alpha-quartz GeO2 (P3121, #152), point defect Mg_Ge, charge -1, spin 1/2, about C2 symmetry, nucleus: Ge with 4 O at 1.74 to 1.76 Å, 1.74 Å from the atom with the most spin, mean of 2 alike
functional: HSE06 hybrid DFT
remark: the isotropic part lacks core polarization
⁷³Ge hyperfine principal value A1 (ordered by increasing magnitude): 14.8 MHz
intermediate-magnitude principal value of the ⁷³Ge hyperfine tensor: 15.3 MHz
⁷³Ge principal hyperfine coupling constant (largest in magnitude): 15.6 MHz